Relaxed structures from a DFT study of the reaction O-VO(OiPr)2* + H → O-VO(OiPr)* + iPrOH (ligand's removal by a hydrogen atom; following O-H* + VO(OiPr)3 → O-VO(OiPr)2* + iPrOH; the grafted V is bonded to one O of the surface) on α-cristobalite SiO2(101) with 4.9 single silanols per nm²

They can include metastable forms and reference structures, such as a clean host or a free molecule. Learned potentials proposed many of the starting structures, and made any amorphous part.

A slab (C6H30O67Si32V, net moment 1 μB), relaxed in r2SCAN+rVV10 with the first 40 atoms held:
136
Lattice="12.8567 0 0 -2.0524 12.6918 0 0 0 27.5" pbc="T T F"
H 7.08 2.814 6
H 3.353 5.987 6
H -0.375 9.16 6
H 8.755 12.333 6
H 1.73 0.184 6.474
H 10.859 3.357 6.474
H 7.132 6.53 6.474
H 3.405 9.703 6.474
O 5.86 1.102 7.332
O 2.133 4.275 7.332
O 11.262 7.448 7.332
O 7.535 10.621 7.332
Si 6.589 2.542 7.355
Si 2.862 5.715 7.355
Si -0.866 8.888 7.355
Si 8.264 12.061 7.355
Si 2.254 0.295 7.843
O 9.267 0.518 7.773
Si 11.383 3.467 7.843
O 5.539 3.691 7.773
Si 7.656 6.64 7.843
O 1.812 6.864 7.773
Si 3.929 9.813 7.843
O 10.941 10.037 7.773
O 0 2.816 7.898
O 9.129 5.989 7.898
O 5.402 9.162 7.898
O 1.675 12.335 7.898
Si 5.232 0.017 8.345
O 2.383 1.84 8.29
Si 1.505 3.19 8.345
O 11.512 5.013 8.29
Si 10.634 6.363 8.345
O 7.785 8.186 8.29
Si 6.907 9.536 8.345
O 4.058 11.358 8.29
O 7.806 2.577 8.414
O 4.078 5.75 8.414
O 0.351 8.923 8.414
O 9.481 12.096 8.414
Si 9.109 1.721 8.847
Si 1.648 8.063 8.847
Si 10.777 11.24 8.841
O 10.407 2.68 8.861
Si 5.377 4.891 8.855
O 6.679 5.847 8.864
O 2.951 9.018 8.867
O -0.772 12.188 8.866
O 5.283 0.644 9.834
O 1.549 3.839 9.819
O 10.654 7.006 9.827
O 6.898 10.146 9.843
O 8.961 1.127 10.337
O 1.428 7.466 10.332
O 10.54 10.665 10.329
O 5.184 4.31 10.351
O 0.16 2.119 11.217
O 1.832 11.637 11.231
Si 4.661 0.368 11.295
Si 0.91 3.553 11.266
O 9.222 5.355 11.263
Si 10.017 6.761 11.287
Si 6.302 9.91 11.325
O 5.509 8.498 11.355
O -0.132 4.728 11.632
O 3.619 1.551 11.656
O 9.018 7.967 11.663
O 5.3 11.118 11.713
Si 1.957 7.629 11.85
Si -1.742 10.844 11.825
Si 9.476 1.369 11.854
Si 5.705 4.487 11.877
O -0.28 10.168 11.925
O 3.425 6.992 12.015
O 10.941 0.732 12.104
O 7.177 3.856 12.059
O 9.609 2.94 12.193
O 2.096 9.192 12.247
O -1.578 12.397 12.237
O 5.82 6.045 12.28
Si 1.242 10.562 12.282
O 5.806 0.375 12.434
Si 12.491 1.083 12.353
O 2.08 3.57 12.382
Si 8.707 4.271 12.357
O 11.203 6.752 12.389
Si 4.944 7.396 12.406
O 7.505 9.942 12.402
O 8.414 0.644 12.817
Si 3.393 2.708 12.766
O 4.677 3.685 12.841
Si -0.351 5.87 12.759
O 0.928 6.858 12.832
Si 8.829 9.109 12.799
O 10.118 10.086 12.842
Si 5.133 12.292 12.824
O -0.134 1.757 13.821
O 1.351 11.216 13.763
O 8.825 4.877 13.856
O 5.116 7.924 13.926
H 0.782 1.751 14.137
O 3.007 2.044 14.206
H 9.71 5.064 14.19
O -0.68 5.177 14.195
H -0.392 4.266 14.315
H 4.453 8.496 14.338
O 8.713 8.495 14.294
O 5.083 11.745 14.339
H -1.109 8.902 14.436
H 3.519 1.292 14.523
H 7.901 8.023 14.505
H 4.53 10.986 14.573
H -1.028 11.3 15.082
O 3.296 9.802 15.222
V 1.874 10.528 15.348
O 0.623 9.182 15.383
H 5.825 1.209 15.487
C -0.804 9.177 15.457
C -1.363 10.544 15.796
H 10.405 10.513 15.762
H -0.795 7.133 16.138
O 2.076 12.026 16.245
H 10.531 7.994 16.377
C -1.24 8.087 16.415
C 5.507 1.259 16.529
H 4.638 1.914 16.617
H -1.051 10.84 16.803
H 1.311 9.911 16.931
H 4.01 11.916 16.933
H 6.325 1.692 17.107
C 3.136 12.565 17.056
H -0.939 8.341 17.435
C 2.673 12.565 18.499
H 3.844 0.505 18.613
H 2.427 11.554 18.825
H 5.518 0.262 19.141

A slab (C6H30O67Si32V, net moment 1 μB), relaxed in r2SCAN+rVV10 with the first 40 atoms held:
136
Lattice="12.8567 0 0 -2.0524 12.6918 0 0 0 27.5" pbc="T T F"
H 7.08 2.814 6
H 3.353 5.987 6
H -0.375 9.16 6
H 8.755 12.333 6
H 1.73 0.184 6.474
H 10.859 3.357 6.474
H 7.132 6.53 6.474
H 3.405 9.703 6.474
O 5.86 1.102 7.332
O 2.133 4.275 7.332
O 11.262 7.448 7.332
O 7.535 10.621 7.332
Si 6.589 2.542 7.355
Si 2.862 5.715 7.355
Si -0.866 8.888 7.355
Si 8.264 12.061 7.355
Si 2.254 0.295 7.843
O 9.267 0.518 7.773
Si 11.383 3.467 7.843
O 5.539 3.691 7.773
Si 7.656 6.64 7.843
O 1.812 6.864 7.773
Si 3.929 9.813 7.843
O 10.941 10.037 7.773
O 0 2.816 7.898
O 9.129 5.989 7.898
O 5.402 9.162 7.898
O 1.675 12.335 7.898
Si 5.232 0.017 8.345
O 2.383 1.84 8.29
Si 1.505 3.19 8.345
O 11.512 5.013 8.29
Si 10.634 6.363 8.345
O 7.785 8.186 8.29
Si 6.907 9.536 8.345
O 4.058 11.358 8.29
O 7.806 2.577 8.414
O 4.078 5.75 8.414
O 0.351 8.923 8.414
O 9.481 12.096 8.414
Si 9.111 1.722 8.842
Si 1.648 8.064 8.849
Si 10.775 11.239 8.843
O 10.407 2.683 8.86
Si 5.377 4.891 8.856
O 6.679 5.847 8.863
O 2.952 9.018 8.867
O -0.772 12.186 8.866
O 5.277 0.62 9.847
O 1.551 3.841 9.818
O 10.652 7.009 9.825
O 6.902 10.15 9.836
O 8.973 1.123 10.329
O 1.429 7.486 10.342
O 10.529 10.665 10.331
O 5.184 4.316 10.355
O 0.169 2.116 11.214
Si 4.659 0.36 11.315
Si 0.912 3.553 11.264
O 9.191 5.383 11.262
Si 10.007 6.776 11.284
Si 6.293 9.933 11.313
O 1.819 11.633 11.28
O 5.492 8.524 11.359
O -0.136 4.724 11.626
O 3.63 1.557 11.663
O 9.021 7.994 11.655
O 5.303 11.158 11.671
Si 9.486 1.392 11.84
Si 11.095 10.84 11.83
Si 5.699 4.498 11.883
Si 1.946 7.636 11.866
O -0.303 10.153 11.925
O 3.419 7.01 12.031
O 10.944 0.75 12.112
O 7.17 3.865 12.071
O 9.617 2.967 12.156
O -1.583 12.393 12.238
O 5.811 6.06 12.281
O 2.072 9.193 12.301
Si 1.208 10.555 12.315
Si 12.499 1.086 12.355
O 2.081 3.571 12.38
Si 8.703 4.285 12.353
O 11.194 6.745 12.385
Si 4.94 7.413 12.407
O 7.493 9.97 12.389
O 5.798 0.359 12.463
O 8.408 0.69 12.799
Si 3.392 2.71 12.776
O 4.671 3.698 12.85
Si -0.363 5.862 12.756
O 0.919 6.847 12.836
Si 8.804 9.125 12.798
Si 5.155 12.309 12.81
O 10.096 10.097 12.857
O -0.115 1.76 13.821
O 1.243 11.211 13.802
O 8.832 4.866 13.86
O 5.124 7.94 13.932
H 0.804 1.76 14.128
O 2.999 2.05 14.211
H 9.717 5.071 14.184
O -0.694 5.162 14.188
H -0.412 4.247 14.3
O 8.619 8.493 14.277
H 4.499 8.565 14.317
O 5.207 11.728 14.307
H -0.914 8.78 14.358
H 7.755 8.115 14.473
H 3.536 1.336 14.59
H 4.567 11.074 14.628
H -1.136 11.32 14.891
H 6.616 1.461 15.28
O 3.314 10.112 15.346
C -1.122 8.573 15.409
V 1.972 10.982 15.414
H 5.206 2.521 15.51
H 10.657 8.448 15.517
H -0.618 7.651 15.695
O 2.388 12.676 15.786
C -1.309 11.054 15.935
C 5.915 1.864 16.012
O 0.77 9.768 16.103
H 10.47 10.981 16.085
C -0.651 9.732 16.273
H -0.928 11.856 16.573
C 5.217 0.731 16.746
H 6.477 2.463 16.731
H 4.888 12.132 16.783
H 1.478 11.039 17.101
H -0.814 9.488 17.33
H 4.485 1.142 17.452
C 4.145 12.529 17.475
H 3.634 11.699 17.966
H 6.714 0.42 18.24

A slab (C6H30O67Si32V, net moment 1 μB), relaxed in r2SCAN+rVV10 with the first 40 atoms held:
136
Lattice="12.8567 0 0 -2.0524 12.6918 0 0 0 27.5" pbc="T T F"
H 7.08 2.814 6
H 3.353 5.987 6
H -0.375 9.16 6
H 8.755 12.333 6
H 1.73 0.184 6.474
H 10.859 3.357 6.474
H 7.132 6.53 6.474
H 3.405 9.703 6.474
O 5.86 1.102 7.332
O 2.133 4.275 7.332
O 11.262 7.448 7.332
O 7.535 10.621 7.332
Si 6.589 2.542 7.355
Si 2.862 5.715 7.355
Si -0.866 8.888 7.355
Si 8.264 12.061 7.355
Si 2.254 0.295 7.843
O 9.267 0.518 7.773
Si 11.383 3.467 7.843
O 5.539 3.691 7.773
Si 7.656 6.64 7.843
O 1.812 6.864 7.773
Si 3.929 9.813 7.843
O 10.941 10.037 7.773
O 0 2.816 7.898
O 9.129 5.989 7.898
O 5.402 9.162 7.898
O 1.675 12.335 7.898
Si 5.232 0.017 8.345
O 2.383 1.84 8.29
Si 1.505 3.19 8.345
O 11.512 5.013 8.29
Si 10.634 6.363 8.345
O 7.785 8.186 8.29
Si 6.907 9.536 8.345
O 4.058 11.358 8.29
O 7.806 2.577 8.414
O 4.078 5.75 8.414
O 0.351 8.923 8.414
O 9.481 12.096 8.414
Si 9.11 1.722 8.848
Si 10.775 11.239 8.845
O 10.408 2.68 8.862
Si 5.377 4.891 8.856
O 6.68 5.846 8.863
Si 1.648 8.063 8.853
O 2.952 9.018 8.865
O -0.773 12.187 8.867
O 5.253 0.628 9.845
O 1.535 3.847 9.812
O 10.674 7.009 9.82
O 6.92 10.157 9.836
O 8.954 1.15 10.347
O 1.438 7.484 10.347
O 10.52 10.67 10.334
O 5.193 4.311 10.355
O 0.15 2.114 11.206
O 9.202 5.34 11.205
Si 4.624 0.363 11.31
Si 0.886 3.558 11.253
Si 10.003 6.745 11.255
O 5.495 8.498 11.289
Si 6.282 9.913 11.298
O 1.773 11.642 11.26
O -0.169 4.726 11.611
O 8.991 7.949 11.603
O 3.608 1.565 11.681
O 5.287 11.128 11.661
Si 11.059 10.839 11.845
Si 9.444 1.38 11.873
Si 5.678 4.509 11.89
Si 1.93 7.652 11.881
O -0.337 10.166 11.963
O 10.914 0.762 12.133
O 7.157 3.902 12.122
O 3.405 7.037 12.072
O 9.566 2.948 12.242
O 5.789 6.071 12.276
O 2.034 9.211 12.297
Si 1.181 10.578 12.327
O -1.639 12.39 12.268
O 5.778 0.344 12.443
Si 12.471 1.102 12.36
O 2.058 3.596 12.36
Si 8.699 4.303 12.351
O 11.159 6.738 12.387
Si 4.934 7.439 12.389
O 7.459 9.918 12.409
Si -0.386 5.862 12.746
O 8.38 0.633 12.816
Si 3.359 2.73 12.782
O 4.648 3.707 12.849
O 0.892 6.847 12.828
Si 8.776 9.058 12.764
O 10.044 10.067 12.844
Si 5.109 12.264 12.809
O -0.135 1.807 13.811
O 8.916 5.009 13.81
O 1.249 11.265 13.788
O 5.028 8.077 13.875
H 0.791 1.842 14.1
H 9.823 4.972 14.147
O 2.917 2.114 14.216
O -0.746 5.151 14.168
H 8.691 7.382 14.24
H 5.899 8.28 14.231
O 8.521 8.33 14.196
H -0.39 4.268 14.317
O 5.102 11.665 14.302
H 4.486 10.98 14.593
H 3.464 1.469 14.706
H 6.132 1.79 14.725
H -1.165 9.928 14.796
H -0.802 12.362 15.061
V 1.76 11.238 15.507
H 10.407 11.932 15.497
O 4.259 0.262 15.763
C 5.878 2.037 15.756
H 5.131 2.833 15.755
C -1.032 10.342 15.807
O 3.065 10.389 15.765
C -1.404 11.812 15.787
O 0.357 10.138 16.078
H 6.778 2.413 16.245
H 6.156 0.05 16.518
C 5.375 0.816 16.501
H 9.956 9.566 16.514
H 11.334 8.491 16.79
C 11.01 9.531 16.792
H -1.266 12.253 16.778
H 1.046 11.366 17.118
H 11.123 9.932 17.801
C 4.913 1.136 17.908
H 4.101 1.865 17.883
H 4.562 0.236 18.416
H 5.739 1.557 18.482

A slab (C3H22O66Si32V, net moment 1 μB), relaxed in r2SCAN+rVV10 with the first 40 atoms held:
124
Lattice="12.8567 0 0 -2.0524 12.6918 0 0 0 27.5" pbc="T T F"
H 7.08 2.814 6
H 3.353 5.987 6
H -0.375 9.16 6
H 8.755 12.333 6
H 1.73 0.184 6.474
H 10.859 3.357 6.474
H 7.132 6.53 6.474
H 3.405 9.703 6.474
O 5.86 1.102 7.332
O 2.133 4.275 7.332
O 11.262 7.448 7.332
O 7.535 10.621 7.332
Si 6.589 2.542 7.355
Si 2.862 5.715 7.355
Si -0.866 8.888 7.355
Si 8.264 12.061 7.355
Si 2.254 0.295 7.843
O 9.267 0.518 7.773
Si 11.383 3.467 7.843
O 5.539 3.691 7.773
Si 7.656 6.64 7.843
O 1.812 6.864 7.773
Si 3.929 9.813 7.843
O 10.941 10.037 7.773
O 0 2.816 7.898
O 9.129 5.989 7.898
O 5.402 9.162 7.898
O 1.675 12.335 7.898
Si 5.232 0.017 8.345
O 2.383 1.84 8.29
Si 1.505 3.19 8.345
O 11.512 5.013 8.29
Si 10.634 6.363 8.345
O 7.785 8.186 8.29
Si 6.907 9.536 8.345
O 4.058 11.358 8.29
O 7.806 2.577 8.414
O 4.078 5.75 8.414
O 0.351 8.923 8.414
O 9.481 12.096 8.414
Si 9.107 1.719 8.853
O 10.407 2.676 8.865
Si 5.379 4.895 8.855
O 6.682 5.849 8.862
Si 1.649 8.064 8.851
O 2.952 9.02 8.863
Si 10.78 11.236 8.854
O -0.776 12.195 8.862
O 5.223 0.654 9.83
O 1.517 3.832 9.823
O 10.645 7.001 9.825
O 6.946 10.19 9.817
O 1.455 7.468 10.338
O 10.587 10.652 10.347
O 8.924 1.146 10.358
O 5.201 4.35 10.365
O 5.458 8.522 11.188
Si 6.258 9.925 11.241
Si 4.531 0.446 11.273
O 0.05 2.188 11.252
Si 0.838 3.604 11.264
O 9.194 5.348 11.261
Si 9.975 6.768 11.269
O 1.675 11.739 11.279
O 3.578 1.693 11.625
O -0.178 4.82 11.583
O 8.954 7.977 11.596
O 5.228 11.133 11.564
Si 9.397 1.36 11.895
Si 5.656 4.576 11.905
Si 1.923 7.714 11.87
Si 11.062 10.866 11.884
O 3.398 7.108 12.124
O -0.337 10.24 12.142
O 10.863 0.762 12.171
O 7.12 3.957 12.177
O 2.048 9.284 12.194
O -1.676 12.438 12.233
O 9.475 2.92 12.283
O 5.784 6.144 12.289
O 5.729 0.435 12.38
Si 12.421 1.129 12.389
O 1.989 3.638 12.396
Si 8.672 4.315 12.404
O 11.133 6.8 12.397
Si 4.935 7.513 12.355
O 7.393 9.953 12.391
Si 1.207 10.653 12.411
Si -0.397 5.938 12.738
Si 8.726 9.099 12.746
Si 5.003 12.278 12.669
O 8.334 0.546 12.828
Si 3.323 2.807 12.787
O 4.589 3.819 12.848
O 0.874 6.933 12.825
O 9.986 10.104 12.827
O 5.153 8.284 13.783
O -0.181 1.785 13.856
O 8.921 4.988 13.867
O 1.505 11.249 13.863
O 4.648 11.479 14.1
H 0.728 1.739 14.187
O 2.988 2.14 14.213
H 9.834 4.957 14.187
O -0.75 5.215 14.155
H 6.024 8.172 14.187
O 8.372 8.384 14.164
H 4.959 10.559 14.166
H -0.298 4.392 14.367
H 8.778 7.533 14.354
H 3.695 1.63 14.686
H 7.315 1.859 15.04
H 6.075 3.123 14.98
V 2.829 11.652 15.108
O 4.911 0.77 15.444
C 6.622 2.449 15.643
H 7.205 3.051 16.341
O 3.149 10.625 16.268
C 5.652 1.553 16.393
H 4.111 3.043 16.629
H 6.212 0.861 17.034
C 4.676 2.342 17.247
H 3.974 1.672 17.745
H 5.212 2.91 18.009

A slab (C3H22O66Si32V, net moment 1 μB), relaxed in r2SCAN+rVV10 with the first 40 atoms held:
124
Lattice="12.8567 0 0 -2.0524 12.6918 0 0 0 27.5" pbc="T T F"
H 7.08 2.814 6
H 3.353 5.987 6
H -0.375 9.16 6
H 8.755 12.333 6
H 1.73 0.184 6.474
H 10.859 3.357 6.474
H 7.132 6.53 6.474
H 3.405 9.703 6.474
O 5.86 1.102 7.332
O 2.133 4.275 7.332
O 11.262 7.448 7.332
O 7.535 10.621 7.332
Si 6.589 2.542 7.355
Si 2.862 5.715 7.355
Si -0.866 8.888 7.355
Si 8.264 12.061 7.355
Si 2.254 0.295 7.843
O 9.267 0.518 7.773
Si 11.383 3.467 7.843
O 5.539 3.691 7.773
Si 7.656 6.64 7.843
O 1.812 6.864 7.773
Si 3.929 9.813 7.843
O 10.941 10.037 7.773
O 0 2.816 7.898
O 9.129 5.989 7.898
O 5.402 9.162 7.898
O 1.675 12.335 7.898
Si 5.232 0.017 8.345
O 2.383 1.84 8.29
Si 1.505 3.19 8.345
O 11.512 5.013 8.29
Si 10.634 6.363 8.345
O 7.785 8.186 8.29
Si 6.907 9.536 8.345
O 4.058 11.358 8.29
O 7.806 2.577 8.414
O 4.078 5.75 8.414
O 0.351 8.923 8.414
O 9.481 12.096 8.414
Si 9.107 1.719 8.853
O 10.407 2.676 8.865
Si 5.378 4.894 8.856
O 6.681 5.848 8.862
Si 1.65 8.063 8.851
O 2.952 9.02 8.863
Si 10.781 11.237 8.854
O -0.776 12.195 8.862
O 5.222 0.656 9.829
O 1.516 3.839 9.818
O 10.644 7.001 9.826
O 6.941 10.19 9.817
O 1.457 7.467 10.338
O 10.593 10.653 10.348
O 8.928 1.141 10.356
O 5.198 4.347 10.366
O 5.462 8.518 11.195
Si 6.256 9.925 11.244
Si 4.533 0.449 11.273
O 0.057 2.194 11.25
Si 0.839 3.614 11.26
O 9.19 5.355 11.265
Si 9.974 6.774 11.27
O 1.684 11.738 11.283
O 3.572 1.691 11.626
O -0.182 4.826 11.578
O 8.957 7.986 11.598
O 5.221 11.129 11.569
Si 9.404 1.358 11.891
Si 5.655 4.569 11.907
Si 1.924 7.713 11.87
Si 11.07 10.872 11.884
O 3.399 7.105 12.126
O -0.33 10.246 12.149
O 10.871 0.766 12.171
O 7.121 3.951 12.173
O 2.052 9.283 12.193
O -1.667 12.444 12.228
O 9.479 2.92 12.272
O 5.782 6.135 12.291
O 5.736 0.449 12.376
Si 12.43 1.135 12.387
O 1.996 3.658 12.384
Si 8.673 4.313 12.402
O 11.132 6.804 12.399
Si 4.937 7.507 12.36
O 7.394 9.96 12.39
Si 1.216 10.653 12.416
Si -0.398 5.941 12.738
Si 8.729 9.11 12.745
Si 5.005 12.283 12.667
O 8.344 0.54 12.822
Si 3.316 2.809 12.785
O 0.874 6.935 12.825
O 9.991 10.114 12.827
O 4.597 3.802 12.855
O 5.156 8.272 13.79
O -0.169 1.791 13.853
O 8.921 4.972 13.87
O 1.522 11.246 13.867
O 4.641 11.496 14.103
H 0.746 1.759 14.174
O 2.949 2.144 14.203
H 9.834 4.945 14.187
O -0.749 5.214 14.153
H 6.032 8.166 14.187
O 8.371 8.403 14.167
H 4.957 10.579 14.182
H -0.298 4.39 14.362
H 8.813 7.577 14.387
H 6.574 2.497 14.498
H 3.633 1.595 14.672
V 2.827 11.674 15.124
H 7.504 1.304 15.429
O 4.826 0.79 15.456
C 6.815 2.149 15.504
H 7.325 2.957 16.031
C 5.553 1.74 16.244
H 4.895 2.613 16.339
O 3.162 10.657 16.289
H 6.472 0.287 17.542
C 5.838 1.173 17.621
H 4.913 0.887 18.122
H 6.354 1.912 18.237

A slab (C3H22O66Si32V, net moment 1 μB), relaxed in r2SCAN+rVV10 with the first 40 atoms held:
124
Lattice="12.8567 0 0 -2.0524 12.6918 0 0 0 27.5" pbc="T T F"
H 7.08 2.814 6
H 3.353 5.987 6
H -0.375 9.16 6
H 8.755 12.333 6
H 1.73 0.184 6.474
H 10.859 3.357 6.474
H 7.132 6.53 6.474
H 3.405 9.703 6.474
O 5.86 1.102 7.332
O 2.133 4.275 7.332
O 11.262 7.448 7.332
O 7.535 10.621 7.332
Si 6.589 2.542 7.355
Si 2.862 5.715 7.355
Si -0.866 8.888 7.355
Si 8.264 12.061 7.355
Si 2.254 0.295 7.843
O 9.267 0.518 7.773
Si 11.383 3.467 7.843
O 5.539 3.691 7.773
Si 7.656 6.64 7.843
O 1.812 6.864 7.773
Si 3.929 9.813 7.843
O 10.941 10.037 7.773
O 0 2.816 7.898
O 9.129 5.989 7.898
O 5.402 9.162 7.898
O 1.675 12.335 7.898
Si 5.232 0.017 8.345
O 2.383 1.84 8.29
Si 1.505 3.19 8.345
O 11.512 5.013 8.29
Si 10.634 6.363 8.345
O 7.785 8.186 8.29
Si 6.907 9.536 8.345
O 4.058 11.358 8.29
O 7.806 2.577 8.414
O 4.078 5.75 8.414
O 0.351 8.923 8.414
O 9.481 12.096 8.414
Si 9.107 1.719 8.854
O 10.407 2.676 8.865
Si 5.379 4.895 8.854
O 6.681 5.849 8.862
Si 1.649 8.064 8.851
O 2.952 9.02 8.863
Si 10.78 11.236 8.854
O -0.776 12.194 8.862
O 5.222 0.654 9.83
O 1.517 3.83 9.824
O 10.646 7.001 9.825
O 6.946 10.19 9.816
O 1.456 7.467 10.338
O 10.585 10.652 10.346
O 8.925 1.145 10.359
O 5.202 4.349 10.364
O 5.459 8.522 11.189
Si 6.26 9.925 11.242
Si 4.532 0.445 11.274
O 0.049 2.186 11.254
Si 0.838 3.602 11.266
O 9.195 5.347 11.26
Si 9.976 6.768 11.269
O 1.677 11.737 11.278
O 3.578 1.691 11.63
O -0.177 4.818 11.584
O 8.955 7.976 11.597
O 5.231 11.132 11.567
Si 9.398 1.359 11.895
Si 5.658 4.576 11.903
Si 1.924 7.713 11.869
Si 11.063 10.864 11.882
O 3.4 7.106 12.121
O -0.336 10.236 12.136
O 10.863 0.76 12.172
O 7.121 3.955 12.176
O 2.05 9.283 12.194
O -1.674 12.435 12.232
O 9.478 2.92 12.282
O 5.788 6.143 12.286
O 5.731 0.434 12.378
Si 12.422 1.126 12.39
O 1.987 3.633 12.399
Si 8.673 4.314 12.403
O 11.135 6.8 12.397
Si 4.937 7.511 12.354
O 7.395 9.952 12.391
Si 1.207 10.651 12.409
Si -0.395 5.938 12.739
Si 8.728 9.098 12.746
Si 5.005 12.278 12.67
O 8.335 0.547 12.83
Si 3.325 2.807 12.79
O 4.588 3.822 12.845
O 0.877 6.932 12.825
O 9.989 10.102 12.828
O 5.155 8.28 13.783
O -0.18 1.778 13.858
O 8.921 4.986 13.867
O 1.501 11.246 13.862
O 4.651 11.48 14.103
H 0.729 1.734 14.189
O 2.998 2.146 14.22
H 9.834 4.954 14.188
O -0.748 5.219 14.157
H 6.027 8.167 14.187
O 8.372 8.386 14.165
H 4.963 10.56 14.167
H -0.288 4.402 14.376
H 8.785 7.538 14.362
H 3.708 1.635 14.69
H 7.212 2.021 14.895
H 5.918 3.22 15.04
V 2.827 11.645 15.104
O 4.928 0.766 15.429
C 6.553 2.531 15.6
H 7.172 3.112 16.286
O 3.146 10.624 16.27
C 5.699 1.535 16.366
H 4.089 2.892 16.815
H 6.35 0.841 16.912
C 4.756 2.209 17.345
H 4.153 1.467 17.869
H 5.319 2.782 18.083

A slab (C3H22O66Si32V, net moment 1 μB), relaxed in r2SCAN+rVV10 with the first 40 atoms held:
124
Lattice="12.8567 0 0 -2.0524 12.6918 0 0 0 27.5" pbc="T T F"
H 7.08 2.814 6
H 3.353 5.987 6
H -0.375 9.16 6
H 8.755 12.333 6
H 1.73 0.184 6.474
H 10.859 3.357 6.474
H 7.132 6.53 6.474
H 3.405 9.703 6.474
O 5.86 1.102 7.332
O 2.133 4.275 7.332
O 11.262 7.448 7.332
O 7.535 10.621 7.332
Si 6.589 2.542 7.355
Si 2.862 5.715 7.355
Si -0.866 8.888 7.355
Si 8.264 12.061 7.355
Si 2.254 0.295 7.843
O 9.267 0.518 7.773
Si 11.383 3.467 7.843
O 5.539 3.691 7.773
Si 7.656 6.64 7.843
O 1.812 6.864 7.773
Si 3.929 9.813 7.843
O 10.941 10.037 7.773
O 0 2.816 7.898
O 9.129 5.989 7.898
O 5.402 9.162 7.898
O 1.675 12.335 7.898
Si 5.232 0.017 8.345
O 2.383 1.84 8.29
Si 1.505 3.19 8.345
O 11.512 5.013 8.29
Si 10.634 6.363 8.345
O 7.785 8.186 8.29
Si 6.907 9.536 8.345
O 4.058 11.358 8.29
O 7.806 2.577 8.414
O 4.078 5.75 8.414
O 0.351 8.923 8.414
O 9.481 12.096 8.414
Si 9.106 1.719 8.854
O 10.407 2.675 8.865
Si 5.379 4.896 8.853
O 6.682 5.85 8.862
Si 1.649 8.064 8.851
O 2.952 9.02 8.863
Si 10.779 11.236 8.853
O -0.776 12.193 8.863
O 5.223 0.654 9.83
O 1.52 3.821 9.829
O 10.65 7.005 9.823
O 6.947 10.19 9.817
O 1.456 7.464 10.336
O 10.578 10.651 10.344
O 8.92 1.146 10.359
O 5.202 4.349 10.361
O 5.462 8.52 11.187
Si 6.265 9.922 11.243
Si 4.535 0.439 11.274
O 0.052 2.176 11.26
Si 0.847 3.59 11.274
O 9.207 5.339 11.25
Si 9.983 6.763 11.267
O 1.678 11.731 11.27
O 3.581 1.681 11.639
O -0.166 4.809 11.594
O 8.957 7.965 11.6
O 5.238 11.129 11.575
Si 9.398 1.356 11.895
Si 5.663 4.575 11.899
Si 1.929 7.708 11.867
Si 11.06 10.856 11.879
O 3.405 7.102 12.118
O -0.337 10.225 12.118
O 10.862 0.749 12.163
O 7.129 3.955 12.161
O 2.054 9.279 12.19
O -1.674 12.425 12.238
O 9.484 2.916 12.284
O 5.795 6.142 12.284
O 5.733 0.421 12.379
Si 12.419 1.115 12.391
O 1.992 3.614 12.412
Si 8.681 4.312 12.395
O 11.142 6.794 12.393
Si 4.942 7.508 12.352
O 7.401 9.945 12.391
Si 1.203 10.643 12.395
Si -0.388 5.934 12.742
Si 8.731 9.087 12.749
Si 5.01 12.274 12.678
O 8.334 0.551 12.835
Si 3.338 2.799 12.802
O 4.595 3.821 12.838
O 0.884 6.928 12.825
O 9.993 10.09 12.828
O 5.157 8.277 13.782
O -0.197 1.763 13.863
O 8.925 4.99 13.856
O 1.491 11.235 13.851
O 4.66 11.474 14.112
H 0.704 1.708 14.211
O 3.037 2.144 14.239
H 9.836 4.954 14.182
O -0.747 5.226 14.164
H 6.025 8.158 14.191
O 8.375 8.376 14.168
H 4.98 10.556 14.171
H -0.27 4.425 14.404
H 8.78 7.524 14.36
H 6.692 2.551 14.475
H 3.761 1.661 14.715
V 2.816 11.623 15.088
O 5 0.747 15.398
C 6.369 2.718 15.504
H 5.506 3.387 15.487
H 7.179 3.214 16.042
H 6.898 0.757 16.184
C 6.01 1.406 16.175
O 3.102 10.672 16.319
C 5.513 1.586 17.597
H 4.62 2.215 17.602
H 5.263 0.62 18.039
H 6.276 2.063 18.214
